Calculated properties

With HSE06 hybrid DFT, we obtain for tetragonal Hf₄CN in I4₁md (remark: doubtful: it includes the strain energy of another functional's geometry) a formation energy from the elements of -1.0 eV per atom.

Calculations on monoclinic Pb₆STe₂Se₃ in C2/m with DFT-LDA (remark: doubtful: it includes the strain energy of another functional's geometry) yield a formation energy from the elements of -0.5 eV per atom.

With BEEF-vdW, we obtain for tetragonal K₅HBr₄ in I4/mmm (remark: doubtful: it includes the strain energy of another functional's geometry) a formation energy from the elements of -1.6 eV per atom.

With r2SCAN meta-GGA, we obtain for hexagonal Ca₂Cu₃Al in P6₃/mmc a formation energy from the elements of -0.2 eV per atom.

Calculations on monoclinic SrYAgSe₃ in P2₁/m with SevenNet-l3i5 (machine-learned potential) yield a formation energy from the elements of -1.5 eV per atom.

Calculations on monoclinic ordered In₀.₅Ga₀.₅S in P2₁/m with DFT (PBEsol) yield a formation energy from the elements of -0.5 eV per atom.

Measurements on BaSiF6 (R-3m) find a formation enthalpy of -2894 kJ/mol (298 K). With r2SCAN+SOC, we obtain for BaSiF6 in R-3m (remark: doubtful: it includes the strain energy of another functional's geometry) a formation energy from the elements of -3.8 eV per atom.

Calculations on cubic TaW in Fd-3m with r2SCAN meta-GGA yield a formation energy from the elements of -0.1 eV per atom.

Calculations on tetragonal Y₃Rh₂Ag in P4/mmm with DFT (PBEsol) yield a formation energy from the elements of -0.7 eV per atom.

Calculations on Ra2GeO4 in I4/mmm with r2SCAN meta-GGA yield a formation energy from the elements of -2.4 eV per atom.

Calculations on tetragonal ZrPd₂Ag in P4/mmm with DFT (PBEsol) yield a formation energy from the elements of -0.5 eV per atom.

Calculations on tetragonal ordered ZrIn₀.₅Al₀.₅ in I-4m2 with DFT (PBEsol) yield a formation energy from the elements of -0.4 eV per atom.

With PET-MAD-S 1.6 (machine-learned potential), we obtain for rhombohedral ordered Sn₀.₅Ge₀.₅Se₀.₅Te₀.₅ in R3m (remark: doubtful: it relaxed to a cell whose proportions differ from the given one's by over 8%) a formation energy from the elements of -0.2 eV per atom.

With r2SCAN+D3(BJ)-ATM, we obtain for tetragonal Ca₄Al₂N in I4₁/amd a formation energy from the elements of -0.6 eV per atom.

Calculations on orthorhombic Ba₃Pb₅ in Cmcm with r2SCAN+SOC (remark: doubtful: it includes the strain energy of another functional's geometry) yield a formation energy from the elements of -0.7 eV per atom.

Calculations on trigonal Ru₃Ir₂Ni in P3m1 with HSE06 hybrid DFT (remark: doubtful: it includes the strain energy of another functional's geometry) yield a formation energy from the elements of 0.1 eV per atom.

With DFT (PBEsol), we obtain for monoclinic Ca₂LaYGa₄Si₄ in C2/m a formation energy from the elements of -0.6 eV per atom.

With PET-MAD-S 1.6 (machine-learned potential), we obtain for orthorhombic ordered Ta₀.₇₅Nb₀.₂₅N in Imm2 a formation energy from the elements of -1.4 eV per atom.

With BEEF-vdW, we obtain for Li3Ag2O4 in C2/m a formation energy from the elements of -1.1 eV per atom.

With r2SCAN meta-GGA, we obtain for tetragonal ZrGeO₄ in I4₁/a a formation energy from the elements of -2.8 eV per atom.

With HSE06 hybrid DFT, we obtain for orthorhombic Zr₂Ru₃NiSi₃ in Amm2 a formation energy from the elements of -0.8 eV per atom.

With DFT (PBEsol), we obtain for hexagonal SrCuSb in P6₃/mmc a formation energy from the elements of -0.7 eV per atom.

Calculations on monoclinic ordered Hf₀.₈Ti₀.₂S₀.₂Se₁.₈ in Cm with optB88-vdW (remark: doubtful: it includes the strain energy of another functional's geometry) yield a formation energy from the elements of -1.4 eV per atom.

Calculations on monoclinic ordered InP₀.₄As₀.₆ in C2 with HSE06 hybrid DFT yield a formation energy from the elements of -0.3 eV per atom.

With r2SCAN meta-GGA, we obtain for orthorhombic FeGeOS in P2₁2₁2₁ (remark: doubtful: it includes the strain energy of another functional's geometry) a formation energy from the elements of -0.6 eV per atom.

With DFT (PBEsol), we obtain for rhombohedral K₄ZnP₂ in R-3m a formation energy from the elements of -0.4 eV per atom.

Calculations on monoclinic Mg₃PdIn in C2/m with r2SCAN meta-GGA yield a formation energy from the elements of -0.4 eV per atom.

Calculations on trigonal SrRh₂O₆ in P-31m with MACE-MPA-0 (machine-learned potential) yield a formation energy from the elements of -1.3 eV per atom.

Calculations on tetragonal ordered Ti₂Mo₀.₅W₀.₅Cr₃ in I4/mmm with rev-vdW-DF2 (remark: doubtful: it includes the strain energy of another functional's geometry) yield a formation energy from the elements of 0.0 eV per atom.

With DFT (PBEsol), we obtain for monoclinic Au₂CuAgS₈ in P2 a formation energy from the elements of -0.1 eV per atom.

Calculations on orthorhombic ordered PbSnSe₀.₅Te₀.₂₅S₁.₂₅ in Immm with DFT-LDA (remark: doubtful: it includes the strain energy of another functional's geometry) yield a formation energy from the elements of -0.4 eV per atom.

Calculations on orthorhombic HfTi₂Ir₂PdZnIn₂ in Amm2 with HSE06 hybrid DFT (remark: doubtful: it includes the strain energy of another functional's geometry) yield a formation energy from the elements of -0.7 eV per atom.